First-principles data

| Formula | Symmetry | Case | Theory | Remark | Result |
|---|---|---|---|---|---|
| monoclinic C4H2N4S4 | C2/c, monoclinic | at 3 GPa | HSE06+D3 | doubtful | hole effective mass mh* harmonically averaged over directions 3.107 m_e |
| monoclinic Ir2Pb5 | C2/c, monoclinic | - | HSE12s | - | volume 24.2 Å^3/atom |